DFT results

Within RPBE on rescaled r2SCAN geometries, an unsupported Ø 0.47 nm nanowire with [10-10] axial orientation, made of Ni₂Al₃ in P-3m1 (9-atom Al₅Ni₄ repeat unit, axial transport at 300 K) (remark: not checked against measurements; partly reconstructed from the ideal cut; functionals differ widely on its moments; its moments gain little, and may vanish with more k-points) is found to have a ballistic conductance of 3.42 G₀, an area-normalized ballistic conductance of 1.46 ×10¹⁵ S/m², a per-area ballistic conductance ratio (G/A)/(G/A)_bulk of 2.50 and a relative conductivity σ/σ_bulk (constant-τ approximation, same τ for both) of 1.61. Within RPBE//r2SCAN+rVV10, the ligand transfer O* + BF3 → O-BF2* + F*, which hands F to a top Zr atom (originally bonded to 6 O) on clean m-ZrO₂(-111) (surface unit cell of 1.33 nm²) (remark: not checked against measurements) is found to have an adsorption energy of the reactant in the initial state, negative when bound of -1.18 eV. the reaction Ti(N(CH3)2)2Cl2* + H* → Ti(N(CH3)2)Cl2* + HN(CH3)2* on Si/Ti-terminated C54-TiSi2(131) (axes a < b < c) was studied in optB88-vdW//rev-vdW-DF2 (remark: the same calculation in rev-vdW-DF2 missed its lab check), where its activation barrier with respect to the separately adsorbed reactants equals 1.26 eV. Within HSE06 on r2SCAN geometries, an O atom (bonded to 3 Ga; 3.90 Å from the defect) at interstitial H (charge -1; as H on metal; nearest metals Ga at 1.5 Å, Ga at 2.5 Å, Ga at 2.8 Å, Ga at 3.0 Å and Ga at 3.2 Å) in non-crystalline Ga₂O₃ (remark: such values missed their lab check; a learned potential made the glass; usually not the lowest form at this charge; includes a lasting rearrangement of the glass) is found to have a NQCC C_Q for ¹⁷O of 5.61 MHz. An O atom (bonded to 3 Ga; to 1 In and 2 Ga without the defect; 2.10 Å from the defect) at an O vacancy holding one H (charge -1; as H on metal; the missing O was bonded to 3 Ga; nearest metals Ga at 1.8 Å, Ga at 1.8 Å, Ga at 2.6 Å, Ga at 3.4 Å and Ga at 3.5 Å) in amorphous In-Ga oxide (In:Ga = 1:5) was studied in HSE06 on r2SCAN geometries (remark: such values missed their lab check; a learned potential made the glass; metals trap two of the electrons, and in HSE06 such forms are almost never as stable as charge +1; includes a lasting rearrangement of the glass), where its NQCC C_Q for ¹⁷O equals 4.67 MHz. an N dangling-bond site backed by two Si with F added, close to the Si₃N₄/polar-Al₀.₂₅Ga₀.₇₅N interfaces (3.3 Å into amorphous Si₃N₄ from interface 1 (metal-polar Al₀.₂₅Ga₀.₇₅N(0001)/Si₃N₄)) was studied in HSE06 hybrid DFT (remark: one site in one model; shallow levels aren't counted; a lower structure may be missing; the passivant doesn't stay bonded at the defect; the defect moves or rebonds away from this site; a nearby site is lower; a lower state of another sort isn't counted), where its thermodynamically stable charge state for E_F at the Al₀.₂₅Ga₀.₇₅N valence band maximum equals 0.00 e and its equilibrium charge state with E_F at the conduction band edge of Al₀.₂₅Ga₀.₇₅N equals -2 e. Within RPBE-D3//r2SCAN+rVV10, SiH2(NHtBu)2 adsorbed on chlorinated rutile TiO2(110), with 2.6 terminal Cl and 2.6 bridging Cl per nm² (molecular adsorption, coverage 0.44 nm⁻²) (remark: not checked against measurements; depends on the slab's thickness; at best metastable, as a reacted form is lower in r2SCAN+rVV10; a bond of the surface opens) is found to have an adsorption energy (negative if bound) of -1.27 eV. Within r2SCAN+rVV10, a single Y adatom on monolayer MoTe₂ (remark: this method missed its lab check on metal adatoms) is found to have an E_ads (vs. isolated atom, negative = bound) of -2.015 eV. Within GGA-PBEsol, a 5-atom Sb cluster on Si(100)-(2×1):H with one H on each dimer atom (lowest-energy structure found, unreacted with the surface) (remark: the same calculation in r2SCAN+rVV10 missed its lab check) is found to have an E_b = (E_slab + n E_atom − E_cluster/slab)/n of 2.53 eV. Within HSE06 on r2SCAN geometries, an O atom (bonded to 2 Ga and 1 Zn; 3.62 Å from the defect) at interstitial H (charge +1; as a hydroxyl; nearest metals Ga at 2.4 Å, Zn at 2.5 Å, Ga at 2.6 Å, Ga at 3.0 Å and Ga at 3.1 Å) in non-crystalline Ga-Zn oxide of metal composition Ga:Zn = 2:1 (remark: such values missed their lab check; a learned potential made the glass) is found to have a NQCC C_Q for ¹⁷O of 4.30 MHz. An In atom (in C2H6In; bonded to 2 C, and to O of the surface) of the adsorbed product of the step InMe3 → InMe2* + Me* on O-precovered Ru(0001) (0.25 ML, hcp sites, 2×2) (0.99 nm⁻² coverage) was studied in r2SCAN+rVV10 (remark: the product may have lower forms), where its bonded In–C distance equals 2.13 angstrom, its adsorbate–surface In–O bond length equals 2.15 angstrom and its height above the topmost non-hydrogen atom of the adsorbate-free surface equals 2.2 angstrom. Within r2SCAN+rVV10, a substrate-free Hf₀.₅Zr₀.₅O₂ film 6 cation layers thick, cut parallel to the (-111) plane of the monoclinic P21/c crystal (Hf and Zr on alternating planes, bare faces, 1 Ca_Hf + 1 V_O in each 44 Å² cell, dopants at the film centre) (remark: not checked against measurements; the k-mesh can miss a band edge) is found to have an E_vac − E_VBM at the surface with the higher E_vac of 6.84 eV, an ionization potential (IP) at the face with the lower vacuum level of 6.70 eV, an electron affinity of the surface with the higher vacuum level of 3.42 eV, an EA (lower-vacuum-level face) of 3.28 eV and a calculated band-gap energy (counting any surface states) of 3.43 eV. Within RPBE//r2SCAN+rVV10, the reaction Cl* → Cl(g) (desorption of a radical) at a surface C atom on otherwise hydrogen-terminated diamond(110) (co-adsorbed H on an adjacent C, slab supercell with 1.07 nm² surface area per side) (remark: not checked against measurements) is found to have a ΔE_des of 2.57 eV. Within r2SCAN meta-GGA, an ordered alloy with Ni substituting for 1 of 16 Cu atoms in copper in Fm-3m (neutral Cu₁₅Ni cell, space group Im-3m) (remark: good to about 1 Å³) is found to have a volume change per Ni atom relative to the pure host of -1.4 Å3. Within harmonic transition-state theory on r2SCAN+rVV10//rev-vdW-DF2, NH₃* → NH₂* + H* on Cp-precovered Ir(211) (1.6 Cp/nm²) (1.82 nm² surface supercell) (remark: the same calculation in rev-vdW-DF2 missed its lab check on clean surfaces' barriers) is found to have a log10 of the rate constant of the forward reaction in s⁻¹ at 200 °C of 3.6, a log10 of the rate constant of the forward reaction in s⁻¹ at 300 °C of 5.2, a log10 of the rate constant of the forward reaction in s⁻¹ at 400 °C of 6.4 and a log10 of the reverse reaction rate per site in s⁻¹ at unit coverages and 300 °C of -1.9. Within r2SCAN+rVV10, a 6-atom Fe cluster on Mo(110) (unreacted with the surface) (remark: this method missed its lab check) is found to have an E_upright/heaped − E_flat of 1.11 eV. A Mn substitutional on Zr (MnZr) in HZO in Cmmm was studied in r2SCAN meta-GGA, where its no. of unpaired e⁻ (charge +2) equals 1, its no. of unpaired e⁻ (charge 0) equals 3, its no. of unpaired e⁻ (charge -1) equals 4, its no. of unpaired e⁻ (charge -2) equals 5, its local magnetic moment on the Mn atom in charge state +2, within its PAW sphere equals 2.64 μ_B and its local magnetic moment on the Mn atom in charge state 0, within its PAW sphere equals 2.92 μ_B. Within r2SCAN meta-GGA, a vacancy–Y defect pair (VO–YAl) in corundum (aluminum oxide) (M_tot = 1 μ_B at q = +3, M_tot = 0 μ_B at q = +2) (remark: one charge would lose its carrier to a band) is found to have a mass-weighted atomic displacement between the relaxed +3 and +2 charge states of 1.40 amu^½ Å and a maximum atomic displacement between charge states +3 and +2 of 0.12 angstrom. Within TASK, W_In defect near the interface between amorphous HfO₂ and the amorphous In₃GaZn₂O₈ beneath it (site in the amorphous In₃GaZn₂O₈ film, 0.7 Å off interface 2, CN = 6 (O)) (remark: one site in one model; includes a wider rearrangement of the stack; not converged with the cell's size) is found to have an effective correlation energy U_eff at charge state +2 of -1.53 eV. The band of the Si-O stretch of O bonded to Si and Zr (one mode per cell) at the reacting site after the step O-SiMe3* + ZrCp(NMe2)3 → O-Zr(C5H5)(NMe2)2* + SiMe3(NMe2) (earlier: SiMe3(NMe2) binds at O-H and loses NMe2 as HNMe2) on α-cristobalite SiO₂(101) surface with 4.9 single silanol groups per nm² (1.6 nm² supercell) was studied in r2SCAN+rVV10 (remark: not checked against measurements; the product may have lower forms), where its out-of-plane IR intensity per cell equals 310 km/mol. Within r2SCAN meta-GGA, an In atom (bonded to 5 O; 2.65 Å from the defect) at interstitial H (charge +1; as a hydroxyl; nearest metals Zn at 2.4 Å, In at 2.6 Å, In at 2.7 Å, In at 2.8 Å and Zn at 2.8 Å) in non-crystalline In-Zn oxide of metal composition In:Zn = 5:1 (remark: such values missed their lab check, which had only other elements; a learned potential made the glass) is found to have a ¹¹⁵In quadrupole coupling C_Q (eQV_zz/h) of -147 MHz and an asymmetry parameter η of the electric field gradient tensor of 0.48. A Cu–Y defect pair (Cuᵢ–Y(Hf)) in monoclinic hafnia (charge 0, atom: O with 1 Cu at 1.96 Å, 2 Hf at 2.11 to 2.12 Å and 1 Y at 2.32 Å, 2.0 Å from the defect) was studied in PBEsol ΔSCF on r2SCAN geometries (remark: such values missed their lab check), where its O 1s core-level shift relative to the same site in the perfect crystal equals 0.16 eV and its O 1s binding energy minus its site-averaged value in the defect-free lattice equals -0.08 eV. Within HSE06 on r2SCAN geometries, an O atom (bonded to 3 In; to 4 In without the defect; 3.48 Å from the defect) at an O vacancy (charge +2; the missing O was bonded to 2 In and 1 Ga; nearest metals In at 2.3 Å, Ga at 2.3 Å, In at 2.4 Å, Ga at 3.2 Å and In at 3.4 Å) in non-crystalline In-Ga oxide of metal composition In:Ga = 3:1 (remark: such values missed their lab check; a learned potential made the glass; includes a lasting rearrangement of the glass) is found to have a NQCC C_Q for ¹⁷O of 4.66 MHz. Within PBE0-D3(BJ)/SMD//B3LYP-D4, the aqueous oxidation of the Si-Si bond of SiH2(NH2)-SiH3 (a cluster model of silicon-rich nitride) by HO2⁻ (explicit solvation by 3 extra waters, 1 molar etchant, oxidation in more than one elementary step) (remark: this method missed its lab check; the change with temperature is unreliable; probably overstates the barrier, as another protonated group would leave first) is found to have a log10 k (Eyring, per bond, k in s⁻¹, 80 °C, 1 M etchant) of 5.4. An O atom (neighbours In at 2.10 Å (which has 6 O), Ga at 2.13 Å (5 O), In at 2.17 Å (6 O), In at 2.18 Å (5 O)) in amorphous In-Ga-Zn oxide (In:Ga:Zn = 3:2:1) (defect-free, quenched sample 3, 1 eV broadening, energy scale calibrated to ZnO's measured peak) was studied in r2SCAN with half a core hole (remark: not checked against measurements; a learned potential made the glass), where its O K-edge σ_abs at peak 1 of 2 equals 1.21 Mb and its X-ray absorption cross-section σ at the 2nd of 2 O K-edge peaks equals 1.13 Mb. The reaction H2O → OH* + H* (dissociative adsorption) on TiN(100) clean surface (surface cell area 1.16 nm²) was studied in r2SCAN+rVV10 (remark: this method missed its lab check on barriers; its electronic state is in doubt), where its activation barrier from the adsorbed state equals 0.40 eV, its TS energy vs. separated reactants equals -0.31 eV and its barrier for the reverse reaction equals 0.27 eV. Within LAK on r2SCAN geometries, a Zn atom (bonded to 4 O; 2.76 Å from the defect) at an O vacancy holding one H (charge -1; as H on metal; the missing O was bonded to 2 In and 2 Zn; nearest metals In at 2.2 Å, In at 2.3 Å, Zn at 2.4 Å, Ga at 2.9 Å and Zn at 3.0 Å) in amorphous multicomponent oxide with In, Ga and Zn cations in a mole ratio of 2:1:3 (remark: such values missed their lab check; a learned potential made the glass; it may ionize in a larger cell; metals trap two of the electrons, and in HSE06 such forms are almost never as stable as charge +1) is found to have a QCC C_Q for Zn-67 of 17.0 MHz. B3-type GaN with cation-site occupancies of 8.33% Be and 8.33% Sn (no applied stress, one SQS realization with cell contents Ga₄₀Be₄Sn₄N₄₈) was studied in DFT-LDA (remark: not checked against measurements), where its unit-cell edge length a equals 4.453 angstrom. Within HSE06 + transition-state theory with a kT/h prefactor, O vacancy near the amorphous Y₂O₃/amorphous SiO₂ interface (1.3 Å into the amorphous Y2O3 from interface 1, total charge 0, reaction: among the atoms of the O vacancy + H2, a step that breaks Y-O, Y-H, Y-O and Y-H and forms Y-H, Y-O, Y-H and Y-H) (remark: one path at one site in one model; a more direct path may be much lower; an end point may not be fully relaxed; more than one step, with one saddle converged; not checked against measurements) is found to have a log10 of the zero-point-energy-corrected forward reaction frequency in Hz (s⁻¹) at 125 °C of -4.9 and a log10 of the zero-point-energy-corrected forward reaction frequency in Hz (s⁻¹) at 400 °C of 2.6. Within RPBE on r2SCAN geometries, Re migration by the interstitial mechanism in WSi2 in I4/mmm (remark: not checked against measurements; may not be converged with the cell's size) is found to have a dissolution energy of Re at the rate-limiting saddle point (reference: bulk rhenium) of 8.97 eV. Within r2SCAN + T-matrix, Na on C's site in 4H-SiC in P63mc (4H polytype, hexagonal (h) C site, charge +3, Na relaxed off the site, like an interstitial beside a vacancy) (remark: not checked against measurements; the defect's scattering is probably a little low; a charged defect's resonance can depend on the cell's size) is found to have a f_res,min from the phonon scattering phase shifts, sharp or broad resonance of 3.4 THz. Within r2SCAN meta-GGA, a normal Si–Si bond in the vicinity of the Si₀.₇₅Ge₀.₂₅(001)/SiO₂ interface (Si₀.₇₅Ge₀.₂₅ at the in-plane lattice constant of Si) (in the Si₀.₇₅Ge₀.₂₅, 1.5 Å away from interface 1, site bonded to 1 oxygen and 3 silicon atoms) (remark: one site in one model; shallow levels aren't counted) is found to have a thermodynamically stable charge state for all Fermi levels in the Si₀.₇₅Ge₀.₂₅ gap of 0.00 e.